Simulation summary

Tl2BiPuS4 (P2/m) was studied in r2SCAN+rVV10, where its electron density of states mass equals 0.45 m_e, its effective density of conduction states at 300 K equals 7.5e+18 per cm³, its distance to the next conduction band of its spin equals 0.27 eV, its hole density of states mass equals 24 m_e, its effective density of valence states at 300 K equals 3e+21 per cm³ and its distance to the next valence band of its spin equals 0.00 eV. Within r²SCAN, Ba4Pd2PtO10 (P21/c, #14) is found to have an electron density of states mass of 5.3 m_e, an effective density of conduction states at 300 K of 3e+20 per cm³, a distance to the next conduction band of 0.02 eV, a hole mass of 7.4 m_e, a hole density of states mass of 9.4 m_e and an effective density of valence states at 300 K of 7.3e+20 per cm³. PdNbI6 (C2/m, #12) was studied in r2SCAN+rVV10, where its electron density of states mass equals 1.7 m_e, its effective density of conduction states at 300 K equals 5.7e+19 per cm³, its distance to the next conduction band of its spin equals 0.15 eV, its hole mass equals 3.2 m_e, its hole density of states mass equals 5.7 m_e and its effective density of valence states at 300 K equals 3.4e+20 per cm³. CsKAl2Cl8 (R-3, #148) was studied in r2SCAN+rVV10, where its electron density of states mass equals 0.44 m_e, its effective density of conduction states at 300 K equals 7.4e+18 per cm³, its distance to the next conduction band equals 1.35 eV, its hole mass equals 9.6 m_e, its hole density of states mass equals 14 m_e and its effective density of valence states at 300 K equals 1.3e+21 per cm³. Within r2SCAN+rVV10, BGSe (Pmn21, #31) is found to have an electron density of states mass of 0.89 m_e, an effective density of conduction states at 300 K of 2.1e+19 per cm³, a distance to the next conduction band of 0.20 eV, a hole mass of 1.2 m_e, a hole density of states mass of 2.7 m_e and an effective density of valence states at 300 K of 1.1e+20 per cm³. Within r2SCAN+U, Ag3MnF7 (Cm, #8) is found to have an electron density of states mass of 12 m_e, an effective density of conduction states at 300 K of 1.1e+21 per cm³, a distance to the next conduction band of its spin of 1.48 eV, a hole mass of 4.4 m_e, a hole density of states mass of 8.5 m_e and an effective density of valence states at 300 K of 6.2e+20 per cm³. C10H8O6Pb (C2/c) was studied in r2SCAN+rVV10, where its electron density of states mass equals 5.1 m_e, its effective density of conduction states at 300 K equals 2.9e+20 per cm³, its distance to the next conduction band equals 0.01 eV, its hole mass equals 7.8 m_e, its hole density of states mass equals 11 m_e and its effective density of valence states at 300 K equals 9.6e+20 per cm³. BN2S2OF7 (P21/m, #11) was studied in r2SCAN+rVV10, where its electron density of states mass equals 1.2 m_e, its effective density of conduction states at 300 K equals 3.3e+19 per cm³, its distance to the next conduction band equals 0.38 eV, its hole mass equals 18 m_e, its hole density of states mass equals 20 m_e and its effective density of valence states at 300 K equals 2.3e+21 per cm³. Cu4Te5O12Cl4 (P4/n, #85) was studied in r²SCAN, where its electron density of states mass equals 14 m_e, its effective density of conduction states at 300 K equals 1.3e+21 per cm³, its distance to the next conduction band of its spin equals 0.00 eV, its hole mass equals 11 m_e, its hole density of states mass equals 8.3 m_e and its effective density of valence states at 300 K equals 6e+20 per cm³. Within r2SCAN+rVV10, GeTeCl (P-1, #2) is found to have an electron density of states mass of 0.87 m_e, an effective density of conduction states at 300 K of 2e+19 per cm³, a distance to the next conduction band of 0.86 eV, a hole mass of 0.23 m_e, a hole density of states mass of 0.88 m_e and an effective density of valence states at 300 K of 2.1e+19 per cm³. C4H4IN3 (Cmce, #64) was studied in r2SCAN+rVV10, where its electron density of states mass equals 2.7 m_e, its effective density of conduction states at 300 K equals 1.1e+20 per cm³, its distance to the next conduction band equals 0.00 eV, its hole mass equals 8.7 m_e, its hole density of states mass equals 13 m_e and its effective density of valence states at 300 K equals 1.2e+21 per cm³. Within r2SCAN+U, Mn2Cr3O12 (P21/c, #14) is found to have an electron density of states mass of 11 m_e, an effective density of conduction states at 300 K of 9.2e+20 per cm³, a distance to the next conduction band of its spin of 0.00 eV, a hole mass of 34 m_e, a hole density of states mass of 12 m_e and an effective density of valence states at 300 K of 1e+21 per cm³. C15H15Cl5Cu5N3S3 (Cm, #8) was studied in r2SCAN+rVV10, where its electron density of states mass equals 4.1 m_e, its effective density of conduction states at 300 K equals 2.1e+20 per cm³, its distance to the next conduction band equals 0.14 eV, its hole mass equals 4.2 m_e, its hole density of states mass equals 5.7 m_e and its effective density of valence states at 300 K equals 3.5e+20 per cm³. Within r2SCAN+U+rVV10, WSCl4 (P-1) is found to have an electron density of states mass of 6.1 m_e, an effective density of conduction states at 300 K of 3.8e+20 per cm³, a distance to the next conduction band of 0.11 eV, a hole mass of 4.9 m_e, a hole density of states mass of 8.5 m_e and an effective density of valence states at 300 K of 6.2e+20 per cm³. Within r²SCAN, LiTlBi2O6 (R3, #146) is found to have an electron density of states mass of 0.70 m_e, an effective density of conduction states at 300 K of 1.5e+19 per cm³, a distance to the next conduction band of 1.88 eV, a hole mass of 2.2 m_e, a hole density of states mass of 8.4 m_e and an effective density of valence states at 300 K of 6.1e+20 per cm³. Rb2CdPuS4 (P2/m, #10) was studied in r2SCAN+rVV10, where its electron density of states mass equals 3.8 m_e, its effective density of conduction states at 300 K equals 1.8e+20 per cm³, its distance to the next conduction band of its spin equals 0.02 eV, its distance to the conduction bottom of the other spin equals 1.30 eV, its hole mass equals 0.98 m_e and its hole density of states mass equals 1.9 m_e. FeGa2(PO4)3 (C2, #5) was studied in r2SCAN+U, where its electron density of states mass equals 28 m_e, its effective density of conduction states at 300 K equals 3.7e+21 per cm³, its distance to the next conduction band of its spin equals 0.12 eV, its hole density of states mass equals 17 m_e, its effective density of valence states at 300 K equals 1.8e+21 per cm³ and its distance to the next valence band of its spin equals 0.07 eV. Within r2SCAN+rVV10, SrTcO4I (C2/m) is found to have an electron density of states mass of 3.8 m_e, an effective density of conduction states at 300 K of 1.9e+20 per cm³, a distance to the next conduction band of 0.10 eV, a hole mass of 2.6 m_e, a hole density of states mass of 9.7 m_e and an effective density of valence states at 300 K of 7.6e+20 per cm³. Th2H2TeS2 (R-3m, #166) was studied in r2SCAN+rVV10, where its electron density of states mass equals 5.8 m_e, its effective density of conduction states at 300 K equals 3.5e+20 per cm³, its distance to the next conduction band equals 0.00 eV, its hole mass equals 1.2 m_e, its hole density of states mass equals 4.2 m_e and its effective density of valence states at 300 K equals 2.1e+20 per cm³. Fr2CuCr4O14·2H2O (P-1, #2) was studied in r2SCAN+U, where its electron density of states mass equals 12 m_e, its effective density of conduction states at 300 K equals 1.1e+21 per cm³, its distance to the next conduction band of its spin equals 0.59 eV, its distance to the conduction bottom of the other spin equals 0.62 eV, its hole density of states mass equals 11 m_e and its effective density of valence states at 300 K equals 9.6e+20 per cm³. BaYFe4O7 (C2, #5) was studied in r2SCAN+U, where its electron density of states mass equals 20 m_e, its effective density of conduction states at 300 K equals 2.3e+21 per cm³, its distance to the next conduction band of its spin equals 0.51 eV, its hole mass equals 8.4 m_e, its hole density of states mass equals 7.3 m_e and its effective density of valence states at 300 K equals 4.9e+20 per cm³. Within r2SCAN+rVV10, sodium lanthanum sulfide (R-3m, #166) is found to have an electron density of states mass of 1.6 m_e, an effective density of conduction states at 300 K of 4.9e+19 per cm³, a distance to the next conduction band of 1.18 eV, a hole mass of 1.7 m_e, a hole density of states mass of 5.6 m_e and an effective density of valence states at 300 K of 3.4e+20 per cm³. Within r2SCAN+rVV10, RbBaNbS4 (P21/m, #11) is found to have an electron density of states mass of 1.7 m_e, an effective density of conduction states at 300 K of 5.5e+19 per cm³, a distance to the next conduction band of 0.29 eV, a hole mass of 1.7 m_e, a hole density of states mass of 4.2 m_e and an effective density of valence states at 300 K of 2.2e+20 per cm³. Within r2SCAN+U+rVV10, Tl3In3VBr8 (R-3m, #166) is found to have an electron density of states mass of 0.29 m_e, an effective density of conduction states at 300 K of 3.9e+18 per cm³, a distance to the next conduction band of its spin of 0.37 eV, a hole mass of 1.2 m_e, a hole density of states mass of 1.6 m_e and an effective density of valence states at 300 K of 5.3e+19 per cm³.